{"formula": "Cd2ZnS3", "sg": "P3m1", "xc": "PBE+D3", "theoretical direct band gap [eV]": 1.213}
{"formula": "KSnS2", "sg": "R-3m", "case": "+3% uniaxial strain along [0001], other dimensions held", "xc": "PBE", "DOS within ~0.2 eV of E_F [states/eV per atom]": 0.746, "average Fermi velocity [10⁵ m/s]": 2.494, "strain-induced change in total energy [meV per atom]": 4.642, "σ_uniaxial (tensile > 0) [GPa]": 1.836}
{"formula": "KScTi2O6", "sg": "P4/mmm", "xc": "PBEsol", "electron effective mass [m_e]": 0.65}
{"formula": "BiSb3Te6", "sg": "C2/m", "xc": "PET-OMat-S+D3(BJ) (machine-learned potential)", "G_VRH [GPa]": 15.83, "VRH Young's modulus [GPa]": 40.48, "highest zone-center phonon frequency of the computed cell [1/cm]": 155.1, "ΔE relative to the Pm configuration [meV per atom]": -0.384, "ν_VRH": 0.279, "measured": "Bi0.5Sb1.5Te3 (alloy, R-3m): shear modulus 21.1 GPa (initial sample before powdering, 4 mass% excess Te, ultrasonic), Young's modulus 45 GPa (polycrystal, ball milled, spark plasma sintered, grain size about 63 um, PEM), Poisson's ratio 0.292 (initial sample before powdering, 4 mass% excess Te, ultrasonic)"}
{"formula": "AgInSn2", "sg": "P-6m2", "xc": "PBEsol", "remark": "doubtful", "DOS within ~0.2 eV of E_F [states/eV per atom]": 0.433}
{"formula": "Pb3CdSeTe3", "sg": "Pmmm", "case": "-3.6% uniaxial strain along [010]", "xc": "GFN1-xTB (tight binding)", "average volume per atom [Å^3/atom]": 27.7}
{"formula": "GeSi2O6", "sg": "C222", "xc": "PBE", "first-shell O bond distance (max.) [Å]": 1.744}
{"formula": "CdZnTe2", "sg": "P3m1", "case": "-1% uniaxial strain along [11-20]", "xc": "PBE", "average volume per atom [Å^3/atom]": 32.7}